Ca3CdSe4 [Pm-3m, No. 221] was studied in r²SCAN+rVV10, where its crystal density equals 4.55 g/cm³, its signed distance to the hull of all other phases (positive above) equals 36 meV/atom and its atomization energy per atom equals 4.25 eV atom⁻¹.

LaNbSn2 [Amm2, No. 38] was studied in DFT-r2SCAN, where its crystal density equals 7.12 g/cm³, its signed distance to the hull of all other phases (positive above) equals 162 meV/atom, its atomization energy per atom equals 4.67 eV atom⁻¹ and its D(E_F) equals 0.65 per eV per atom.

Within r²SCAN+U+rVV10, Mo2NiO7 [Pc, No. 7] is found to have a crystal density of 5.33 g/cm³ and a signed distance to the hull of all other phases (positive above) of 37 meV/atom.

Within r²SCAN+rVV10, SiTa3 [Pnma, No. 62] (non-spin-polarized) is found to have a crystal density of 14.25 g/cm³, an atomization energy per atom of 7.95 eV atom⁻¹ and a D(E_F) of 0.347 per eV per atom. When SiTa3 (PTi3 type, P42/n) is measured, the density is 14.11 g/cm³.

Co5RuY4 [C2, No. 5] was studied in DFT-r2SCAN, where its crystal density equals 6.80 g/cm³, its signed distance to the hull of all other phases (positive above) equals 45 meV/atom, its atomization energy per atom equals 4.79 eV atom⁻¹ and its D(E_F) equals 0.68 per eV per atom.

Within r²SCAN+U, FeO5ScZn2 [C2/m, No. 12] is found to have a crystal density of 4.96 g/cm³ and a signed distance to the hull of all other phases (positive above) of 14 meV/atom.

Within r²SCAN+U, CoCuFeNiO4 [Pbca, No. 61] is found to have a crystal density of 5.99 g/cm³ and a signed distance to the hull of all other phases (positive above) of 29 meV/atom.

O2PdRu [C2/m, No. 12] (non-spin-polarized) was studied in DFT-r2SCAN, where its crystal density equals 8.66 g/cm³, its atomization energy per atom equals 4.73 eV atom⁻¹ and its D(E_F) equals 0.468 per eV per atom.

Within DFT-r2SCAN, RuScSn2 [Cmce, No. 64] is found to have a crystal density of 7.30 g/cm³, a signed distance to the hull of all other phases (positive above) of -6 meV/atom, an atomization energy per atom of 4.71 eV atom⁻¹ and a D(E_F) of 0.08 per eV per atom.

BaGa2O6Ti [P3m1, No. 156] was studied in DFT-r2SCAN, where its crystal density equals 5.88 g/cm³, its signed distance to the hull of all other phases (positive above) equals 37 meV/atom and its atomization energy per atom equals 5.66 eV atom⁻¹.

Within r²SCAN+rVV10, GaHfO6Sb [Pnc2, No. 30] is found to have a crystal density of 7.75 g/cm³, a signed distance to the hull of all other phases (positive above) of 43 meV/atom and an atomization energy per atom of 5.78 eV atom⁻¹.

Within DFT-r2SCAN, InN3Ti4 [R-3m, No. 166] is found to have a crystal density of 6.11 g/cm³, a signed distance to the hull of all other phases (positive above) of 25 meV/atom, an atomization energy per atom of 6.00 eV atom⁻¹ and a D(E_F) of 0.37 per eV per atom.

Sr2B [I4/mmm] was studied in DFT-r2SCAN, where its crystal density equals 2.73 g/cm³, its atomization energy per atom equals 3.41 eV atom⁻¹ and its D(E_F) equals 0.51 per eV per atom.

Within r²SCAN+U, usovite-type Ba2CaCoF14Fe2 is found to have a crystal density of 4.58 g/cm³ and a signed distance to the hull of all other phases (positive above) of -4 meV/atom.

AlLaO6SrTi [R3, No. 146] was studied in DFT-r2SCAN, where its crystal density equals 5.80 g/cm³, its signed distance to the hull of all other phases (positive above) equals 8 meV/atom and its atomization energy per atom equals 6.63 eV atom⁻¹.

Within r²SCAN+rVV10, Au3LaNi2Sb4 [Pm, No. 6] is found to have a crystal density of 10.45 g/cm³, a signed distance to the hull of all other phases (positive above) of 191 meV/atom, an atomization energy per atom of 3.95 eV atom⁻¹ and a D(E_F) of 0.45 per eV per atom.